formula	symmetry	theory	remark	highest zone-center phonon [cm⁻¹]
Pd₂HfMg	Cmmm	PET-MAD-S 1.6 (machine-learned potential)	without LO-TO splitting	266